DFT results

formula	case	method	remark	electronic reaction energy [eV]	reaction free energy with each gas at 1 bar (200 °C) [eV]	reaction free energy with each gas at 1 bar (300 °C) [eV]	reaction free energy with each gas at 1 bar (400 °C) [eV]
the reaction 1/2 [NiCl2]2(g) + 6 SiH2I2(g) → NiSi2(s) + 3 SiI4(g) + SiCl2(g) + 6 H2(g)	-	r2SCAN+rVV10//rev-vdW-DF2	this method missed its lab check, putting depositions too far uphill	-1.71	-3.11	-3.35	-3.61
the reaction Ru(acac)3(g) + 33/17 BH3(g) → Ru(s) + 33/17 BH2OC(CH3)(CHC(CH3)(O))(g) + 15/17 CH3CHO(g) + 1.456 C2H4(g) + 0.6176 CO2(g)	acac: acetylacetonate	optB88-vdW//rev-vdW-DF2	this method missed its lab check, putting depositions too far uphill	-2.95	-4.47	-4.79	-5.10
the reaction RhF6(g) + 3 H2(g) → Rh(s) + 6 HF(g)	-	r2SCAN+rVV10//rev-vdW-DF2	this method missed its lab check, putting depositions too far uphill	-7.30	-8.50	-8.83	-9.15
reaction Ru(tmm)(CO)3(g) + 2 SiH3Cl(g) → RuSi(s) + SiCl2(g) + 2 C2H4(g) + 3 CO(g) + 2 H2(g)	tmm: trimethylenemethane	r2SCAN+rVV10//rev-vdW-DF2	this method missed its lab check, putting depositions too far uphill	3.07	-0.54	-1.24	-1.94
reaction Mo(s) + MoO2I2(g) → MoI2(s) + MoO2(s)	-	RPBE//rev-vdW-DF2	this method missed its lab check, putting depositions too far uphill	-0.73	0.47	0.71	0.95
reaction IrCl(CO)3(g) + 1/6 (CH3)2NNH2(g) → Ir(s) + 1/3 HCN(g) + 3 CO(g) + HCl(g)	-	rev-vdW-DF2	this method missed its lab check, putting depositions too far uphill	2.44	0.09	-0.34	-0.77
Mo(s) formation from MoO2Br2(g) and 3 CH3OH(g) with 3 HCHO(g), 2 HBr(g) and 2 H2O(g) as by-products	-	rev-vdW-DF2	this method missed its lab check, putting depositions too far uphill	4.12	1.74	1.34	0.94
the reaction 1/2 [CoCl2]2(g) + Si3H8(g) → CoSi2(s) + SiCl2(g) + 4 H2(g)	-	RPBE//rev-vdW-DF2	this method missed its lab check, putting depositions too far uphill	-1.94	-3.71	-4.04	-4.37